Calculated properties

When rhodium replacing carbon (Rh<sub>C</sub>) in 4H-SiC (4H polytype, quasi-cubic (k) C site, charge -1, Rh relaxed off the site, no free-carrier scattering, averaged over directions) is calculated with HSE06 (partly with r²SCAN force constants) + T-matrix and Boltzmann transport (remark: the same calculation in r2SCAN missed its lab check on dopants that give free carriers; the defect's scattering is probably a little low; from a small supercell, whose images affect the defect strongly), the defect concentration giving Δκ<sub>L</sub>/κ<sub>L</sub>,0 = −10% at 300 K is 1e+18 per cm³ and the defect concentration giving Δκ<sub>L</sub>/κ<sub>L</sub>,0 = −50% at 300 K is 2.8e+19 per cm³.
When cadmium replacing indium (Cd<sub>In</sub>) in cubic In<sub>2</sub>O<sub>3</sub> (C2-symmetric In site, charge -1, no free-carrier scattering) is calculated with PBEsol (partly with r²SCAN force constants) + T-matrix and Boltzmann transport (remark: the same calculation in r2SCAN missed its lab check on dopants that give free carriers; the defect's scattering is probably a little low), the defect concentration giving Δκ<sub>L</sub>/κ<sub>L</sub>,0 = −10% at 300 K is 3.2e+20 per cm³.
We ran r²SCAN + T-matrix and Boltzmann transport on magnesium in an interstitial position (Mg<sub>i</sub>) in ZnO (charge +2, no free-carrier scattering, averaged over directions) (remark: this method missed its lab check on dopants that give free carriers; the defect's scattering is probably a little low; rough, as an atom is too loosely held to be harmonic) and found that its defect concentration giving Δκ<sub>L</sub>/κ<sub>L</sub>,0 = −10% at 300 K is 1e+19 per cm³ and its defect concentration giving Δκ<sub>L</sub>/κ<sub>L</sub>,0 = −50% at 300 K is 1.3e+20 per cm³.
We ran r²SCAN + T-matrix and Boltzmann transport on phosphorus in an interstitial position (P<sub>i</sub>) in MgO (charge -1, no free-carrier scattering) (remark: this method missed its lab check on dopants that give free carriers; the defect's scattering is probably a little low) and found that its defect concentration giving Δκ<sub>L</sub>/κ<sub>L</sub>,0 = −10% at 300 K is 1.1e+19 per cm³ and its defect concentration giving Δκ<sub>L</sub>/κ<sub>L</sub>,0 = −50% at 300 K is 1.5e+20 per cm³.
We ran PBEsol (partly with r²SCAN force constants) + T-matrix and Boltzmann transport on silver replacing gallium (Ag<sub>Ga</sub>) in ZnInGaO<sub>4</sub> (#160) (ordered model, neutral, averaged over directions) (remark: the same calculation in r2SCAN missed its lab check; the real, disordered material conducts heat much less well) and found that its defect concentration giving Δκ<sub>L</sub>/κ<sub>L</sub>,0 = −10% at 300 K is 3.6e+19 per cm³.
When fluorine in an interstitial position (F<sub>i</sub>) in cubic diamond (C) (charge -1, no free-carrier scattering) is calculated with PBEsol (partly with r²SCAN force constants) + T-matrix and Boltzmann transport (remark: the same calculation in r2SCAN missed its lab check on dopants that give free carriers; may not be converged in the phonon mesh; from a small supercell, whose images affect the defect strongly; rough, as an atom is too loosely held to be harmonic), the defect concentration giving Δκ<sub>L</sub>/κ<sub>L</sub>,0 = −10% at 300 K is 3e+18 per cm³ and the defect concentration giving Δκ<sub>L</sub>/κ<sub>L</sub>,0 = −50% at 300 K is 4.5e+19 per cm³.